First-principles data

Hf3ZrC4 in P4/mmm, no. 123 by r2SCAN+rVV10+SOC → mean density of states in a window of roughly ±0.2 eV centred on EF 0.124 states/eV per atom
ScAg4 in I4/m, (110) surface, 4.6 Å film by MVS → electron work function 4.0 eV
Fe3PdNi6 in P21/m, no. 11 by DFT-HSE06 → net spin moment 1.5 μ_B/atom
PtPdTe3Se in P3m1, no. 156, 2D sheet, 3 monolayers by DFT-PBEsol → calculated E_gap 0.0 eV
TiVWMn in F-43m by DFT-PBEsol → atomic volume 13 Å3/atom
Nb3Ru in Fm-3m, no. 225, Ti substituting for Nb (next to 8 Nb), 1 of 24 replaced by r2SCAN+D3(BJ)-ATM → substitution energy E_sub 0.1 eV
BaBi2O6 in P-31m, no. 162, (11-20) facet, 5.6 Å slab by DFT-PBEsol → surface energy σ 0.8 J/m^2
InAl3BAs5 in R3m, (11-20) surface, 3.9 Å film by r2SCAN+D3(BJ)-ATM → surface energy σ 0.6 J/m^2